formula & symmetry & case & measured & functional & calculated band gap [eV] \\
\hline
Mg3P2 (magnesium phosphide) & P-3m1 & (0001)-plane biaxial strain: +0.5% & unstrained Mg3P2 (Ia-3): band gap = 1.6 eV (approximate value) & DFT-PBEsol & 1.10 \\